Calculated properties

| formula | case | method | remark | shortest pseudocubic lattice parameter [Å] | b$_{pc}$ (a$_{pc}$ ≤ b$_{pc}$ ≤ c$_{pc}$) [Å] | length of the longest pseudocubic cell edge [Å] |
|---|---|---|---|---|---|---|
| P21/c-phase ZrO$_{2}$ with 6.25% of cation sites Gd, 3.12% of cation sites Ce and 1.56% of O sites vacant to compensate charge | zero pressure, one Zr$_{29}$Gd$_{2}$CeO$_{63}$ SQS | r2SCAN | not checked against measurements | 5.185 | 5.251 | 5.348 |
| Lu-doped monoclinic ZrO$_{2}$ (P21/c) with Lu on 12.5% of cation sites and charge-compensating vacancies on 3.12% of O sites | zero pressure, one Zr$_{28}$Lu$_{4}$O$_{62}$ SQS | PBEsol | not checked against measurements | 5.164 | 5.224 | 5.303 |
| tetragonal ZrO$_{2}$ (P42/nmc) with cation sites 12.5% occupied by Mo and 6.25% vacant as charge compensation | zero pressure, one Zr$_{26}$Mo$_{4}$O$_{64}$ SQS | PBEsol | not checked against measurements; the tetragonal cell is distorted, and is tetragonal only on average | 5.089 | 5.096 | 5.175 |
| P21/c-phase HfO$_{2}$ with 6.25% of cation sites Al, 3.12% of cation sites Si and 1.56% of O sites vacant to compensate charge | zero pressure, one Hf$_{29}$Al$_{2}$SiO$_{63}$ SQS | HSE06 | not checked against measurements | 5.113 | 5.117 | 5.318 |
| silicon-doped ZrO$_{2}$, antipolar orthorhombic phase (Pbca), dopant concentration 6.25% of cation sites | epitaxially strained to the (111) plane of the polar phase at +3% biaxial strain, in its own lowest-energy orientation, single Zr$_{30}$Si$_{2}$O$_{64}$ SQS | PBEsol | not checked against measurements | 5.098 | 5.119 | 5.280 |
| tetragonal ZrO$_{2}$:Y,Nb (P42/nmc, 3.12% Y and 3.12% Nb relative to all cations) | zero pressure, one Zr$_{30}$YNbO$_{64}$ SQS | LDA | not checked against measurements | 5.035 | 5.041 | 5.112 |
| tetragonal (P42/nmc) ZrO2 with Y on 12.5% of the cation sites and compensating vacancies on 3.12% of the O sites, with the dopants clustered on neighbouring sites | unstrained Zr$_{28}$Y$_{4}$O$_{62}$ supercell | r2SCAN | - | 5.130 | 5.131 | 5.192 |
| tetragonal (P42/nmc) Hf$_{0.5}$Zr$_{0.5}$O$_{2}$ co-doped with Gd on 6.25% and Sc on 6.25% of the cation sites, with compensating vacancies on 3.12% of the O sites | zero pressure, one Hf$_{14}$Zr$_{14}$Gd$_{2}$Sc$_{2}$O$_{62}$ SQS | r2SCAN | not checked against measurements | 5.104 | 5.104 | 5.172 |
| m-HfO$_{2}$ (P21/c) | polar-phase (001) in-plane lattice, ε$_{∥}$ = -3%, this phase in its lowest-energy epitaxial orientation | LDA | not checked against measurements | 4.828 | 5.027 | 5.337 |
| HfO$_{2}$ + 6.25 at.% Al (cation basis), orthorhombic Pbca, antipolar, with 1.56% of O sites empty to balance the dopant charge | epitaxially strained to the (001) plane of the polar phase at 0% biaxial strain, in its own lowest-energy orientation, single Hf$_{30}$Al$_{2}$O$_{63}$ SQS | r²SCAN+rVV10 | not checked against measurements | 4.976 | 4.998 | 5.223 |
| tetragonal (P42/nmc) Hf0.5Zr0.5O2 with Si on 6.25% of the cation sites and uncompensated vacancies on 1.56% of the O sites | stress-free, one quasi-random Hf15Zr15Si2O63 cell | PBEsol | not checked against measurements; the tetragonal cell is distorted, and is tetragonal only on average | 5.028 | 5.050 | 5.179 |
| titanium-doped ZrO$_{2}$, antipolar orthorhombic phase (Pbca), dopant concentration 18.8% of cation sites | zero pressure, one Zr$_{26}$Ti$_{6}$O$_{64}$ SQS | r2SCAN | not checked against measurements | 4.981 | 5.049 | 5.215 |
| tetragonal (P42/nmc) Hf0.5Zr0.5O2 with Ge on 6.25% of the cation sites | clamped to the polar phase's (001) plane at -2% biaxial strain, in its own lowest orientation, one quasi-random Hf15Zr15Ge2O64 cell | PBEsol | not checked against measurements | 4.914 | 5.099 | 5.162 |
| P21/c Hf$_{0.5}$Zr$_{0.5}$O$_{2}$ with 6.25% of the cations replaced by Si | zero pressure, one Hf$_{15}$Zr$_{15}$Si$_{2}$O$_{64}$ SQS | HSE06 | not checked against measurements | 5.118 | 5.139 | 5.351 |
| tetragonal P42/nmc ZrO$_{2}$ co-doped with Nb on 3.12% of cation sites and N on 1.56% of anion sites | zero pressure, one Zr$_{31}$NbO$_{63}$N SQS | LDA | not checked against measurements | 5.031 | 5.031 | 5.110 |
| ZrO$_{2}$ + 6.25 at.% Y (cation basis), orthorhombic Pbca, antipolar, with 1.56% of O sites empty to balance the dopant charge | epitaxially strained to the (111) plane of the polar phase at -2% biaxial strain, in its own lowest-energy orientation, single Zr$_{30}$Y$_{2}$O$_{63}$ SQS | PBEsol | not checked against measurements | 5.005 | 5.067 | 5.219 |
| polar orthorhombic (Pca21) HfO2 with Ti on 6.25% of the cation sites | clamped to the polar phase's (111) plane at +1% biaxial strain, in its own lowest orientation, one quasi-random Hf30Ti2O64 cell | r2SCAN | not checked against measurements | 5.027 | 5.058 | 5.277 |
| Al-doped monoclinic ZrO$_{2}$ (P21/c) with Al on 6.25% of cation sites and charge-compensating vacancies on 1.56% of O sites | zero pressure, one Zr$_{30}$Al$_{2}$O$_{63}$ SQS | PBEsol | not checked against measurements | 5.125 | 5.170 | 5.297 |
| tetragonal HfO$_{2}$:Lu,Nb (P42/nmc, 3.12% Lu and 3.12% Nb relative to all cations) | zero pressure, one Hf$_{30}$LuNbO$_{64}$ SQS | HSE06 | not checked against measurements | 5.062 | 5.065 | 5.196 |
| t-phase HfO$_{2}$ (P42/nmc) with 6.25% Y (cation-site basis) and 1.56% compensating O vacancies (O-site basis) | epitaxially strained to the (001) plane of the polar phase at -2% biaxial strain, in its own lowest-energy orientation, single Hf$_{30}$Y$_{2}$O$_{63}$ SQS | r²SCAN+rVV10 | not checked against measurements | 4.934 | 5.113 | 5.140 |
| (Gd, Si)-codoped Hf$_{0.5}$Zr$_{0.5}$O$_{2}$ in the antipolar Pbca structure (12.5% and 6.25% cation substitution, respectively, with compensating vacancies at 3.12% of O sites) | zero pressure, one Hf$_{13}$Zr$_{13}$Gd$_{4}$Si$_{2}$O$_{62}$ SQS | r2SCAN | not checked against measurements | 5.092 | 5.126 | 5.220 |
| t-phase HfO$_{2}$ (P42/nmc) with 6.25% Sr (cation-site basis) and 3.12% compensating O vacancies (O-site basis) | epitaxially strained to the (111) plane of the polar phase at +2% biaxial strain, in its own lowest-energy orientation, single Hf$_{30}$Sr$_{2}$O$_{62}$ SQS | r2SCAN | not checked against measurements; the tetragonal cell is distorted, and is tetragonal only on average | 5.122 | 5.130 | 5.239 |
| t-phase HfO$_{2}$ (space group P42/nmc) with 6.25 cation% Ce | zero pressure, one Hf$_{30}$Ce$_{2}$O$_{64}$ SQS | r²SCAN+rVV10 | - | 5.069 | 5.073 | 5.192 |
| polar orthorhombic ZrO$_{2}$ (space group 29) with a cation-site Ce fraction of 6.25% | epitaxially strained to the (001) plane of the polar phase at 0% biaxial strain, in its own lowest-energy orientation, single Zr$_{30}$Ce$_{2}$O$_{64}$ SQS | PBEsol | not checked against measurements | 5.077 | 5.098 | 5.274 |